{"compound": "fcc Ir(111) with 7.8 F atoms per nm², deposited at random and annealed", "system": "mean of 2 samples, 102 Å² surface cell", "method": "LAK + Boltzmann transport", "remark": "the same calculation in r2SCAN missed its lab check", "diffusivity of surface scattering, 1 - p (0 if perfectly specular)": 0.818, "resistivity increase due to surface scattering times film thickness, per surface, for thick films [μΩ cm nm]": 4.84}